- Mg2In2O5 (magnesium indium oxide) in P63/mmc: r2SCAN median optical transition energy 8.667 eV
- ClNaO4 in P42/nmc: LDA calculated band-gap energy 4.95 eV